First-principles data

RPBE//rev-vdW-DF2 run on Ni(tmeda)Cl2 adsorbed on Ni/Si-terminated NiSi(111) precovered with 5.2 Cl per nm², 1.54 nm² cell, tmeda: tetramethylethylenediamine (remark: the same calculation in rev-vdW-DF2 missed its lab check on clean surfaces; the layer rearranges into a higher form than its reference, and a lower one may exist; it may split as it lands; the search may have missed a lower arrangement of the layer; may be bound too weakly, as this method favours another spin; it binds differently on the clean surface) finished: change in adsorption energy from the clean surface (positive if weaker) = 1.40 eV
optB88-vdW//rev-vdW-DF2 run on Ru(Me-amd)2(CO)2 adsorbed on Ru(0001) precovered with 15.7 Zn per nm², 1.59 nm² cell, Me-amd: N,N'-dimethylacetamidinate (remark: the same calculation in rev-vdW-DF2 missed its lab check on clean surfaces; the clean surface was searched harder than the layer; it binds differently on the clean surface) finished: change in adsorption energy from the clean surface (positive if weaker) = 3.82 eV
optB88-vdW//rev-vdW-DF2 run on CH3 adsorbed on Al-terminated θ-CuAl2(001) precovered with 1.1 iPr-amd per nm², 1.83 nm² cell, iPr-amd: N,N'-diisopropylacetamidinate (remark: the same calculation in rev-vdW-DF2 missed its lab check on clean surfaces; the clean surface's cell may differ in width) finished: change in adsorption energy from the clean surface (positive if weaker) = -0.08 eV
optB88-vdW//rev-vdW-DF2 run on Mo(CH2CHCH2)Cp(CO)2 adsorbed on Mo(110) precovered with 9.1 CO per nm², in-plane cell area 1.75 nm² (remark: the same calculation in rev-vdW-DF2 missed its lab check on clean surfaces; it may split as it lands) finished: change in adsorption energy from the clean surface (positive if weaker) = 2.09 eV
rev-vdW-DF2 run on AlI3 on the Al/Rh-terminated (110) surface of RhAl at an initial I coverage of 4.9 atoms nm⁻², in-plane cell area 1.01 nm² (remark: this method missed its lab check on clean surfaces; an adsorbed state may be short-lived; it may split as it lands; the clean surface was searched harder than the layer) finished: change in adsorption energy from the clean surface (positive if weaker) = 2.43 eV
optB88-vdW//rev-vdW-DF2 run on SiH3Cl adsorbed on Si-terminated NbSi2(10-12) precovered with 7.8 CH3O per nm², 1.53 nm² cell (remark: the same calculation in rev-vdW-DF2 missed its lab check on clean surfaces; the surface itself rearranges; an adsorbed state may be short-lived; it may split as it lands; it binds differently on the clean surface) finished: change in adsorption energy from the clean surface (positive if weaker) = 0.51 eV
RPBE//rev-vdW-DF2 run on CO2 adsorbed on Ir(211) precovered with 9.1 O per nm², 1.09 nm² cell (remark: the same calculation in rev-vdW-DF2 missed its lab check on clean surfaces; the layer has a lower arrangement that the search missed; the search may have missed a lower arrangement of the layer; it binds differently on the clean surface) finished: change in adsorption energy from the clean surface (positive if weaker) = 0.18 eV
rev-vdW-DF2 run on IrF6 adsorbed on Si-terminated IrSi(011) (axes b < a < c) precovered with 19.1 Ir per nm², 1.57 nm² cell (remark: this method missed its lab check on clean surfaces; it may split as it lands; it binds differently on the clean surface) finished: change in adsorption energy from the clean surface (positive if weaker) = 1.94 eV
optB88-vdW//rev-vdW-DF2 run on Si3H8* on NiSi2(111) (Si-terminated) with 15.6 Ni per nm² pre-adsorbed, in-plane cell area 1.15 nm² (remark: the same calculation in rev-vdW-DF2 missed its lab check on clean surfaces; an adsorbate has partly split; it may split as it lands; it binds differently on the clean surface) finished: change in adsorption energy from the clean surface (positive if weaker) = -2.23 eV
optB88-vdW//rev-vdW-DF2 run on H(ads) on Rh(211) precovered with acac (C5H7O2) at 2.2 ligands/nm², 1.78 nm² cell, acac: acetylacetonate (remark: the same calculation in rev-vdW-DF2 missed its lab check on clean surfaces; the clean surface's cell may differ in width) finished: change in adsorption energy from the clean surface (positive if weaker) = 0.16 eV
optB88-vdW//rev-vdW-DF2 run on SiH3N(CH3)2 on the Si-terminated (111) facet of TiSi2 (C54 structure) after preadsorption of 1.7 C6H6 per nm², in-plane cell area 1.82 nm² (remark: the same calculation in rev-vdW-DF2 missed its lab check on clean surfaces; an adsorbed state may be short-lived; the clean surface's cell may differ in width) finished: change in adsorption energy from the clean surface (positive if weaker) = -0.08 eV
RPBE//rev-vdW-DF2 run on Al(CH3)3 adsorbed on Al-terminated γ-TiAl(110) precovered with 8.8 CH3 per nm², in-plane cell area 1.37 nm² (remark: the same calculation in rev-vdW-DF2 missed its lab check on clean surfaces; the surface itself rearranges; an adsorbed state may be short-lived; it may split as it lands; the layer has a lower arrangement that the search missed; the search may have missed a lower arrangement of the layer; may include a further rebuilding of the surface; the layer is metastable; it binds differently on the clean surface) finished: change in adsorption energy from the clean surface (positive if weaker) = 0.30 eV